DFT results

When a Ga_Zn center (4-fold site) in tetragonal spinel Zn₂TiO₄ (1 in every 8 substituted) is calculated with HSE06 hybrid DFT (remark: doubtful), the calculated maximum gap around the Fermi energy is 2.884 eV, the total spin moment per cell is 0.998 μ_B and the maximum site-projected spin moment is 0.437 μ_B. In experiments on undoped Zn2TiO4 (cubic inverse spinel, Fd-3m), the optical gap is 3.56 eV (direct Tauc plot, phase assigned within multiphase powder, diffuse reflectance Tauc plot).

When a neutral Liᵢ center in CdCaO₂ (#115) (32-atom host supercell, chemical potentials taken from the elemental phases) is calculated with PET-OMat-S (machine-learned potential), the E_form is -1.48 eV.

When the Ag(001) surface (6.1 Å thick film) is calculated with SCC-DFTB (tight binding), the γ_surf is 1.23 J m⁻². As measured, Ag (Fm-3m) has a mean surface energy of 1.086 J/m².

When SrEuSi₃Ge (#44) is calculated with r2SCAN meta-GGA (remark: doubtful: it includes the strain energy of another functional's geometry), the E_form is -0.49 eV atom⁻¹.